HSE predicts that rhombohedral Cs2Sr(CO3)2 (space group R-3m) has a theoretical bandgap of 6.27 eV.

r²SCAN+U, with HSE06's ε∞ gives orthorhombic NaMnVO4 (space group Pnma) an εs of 15.9.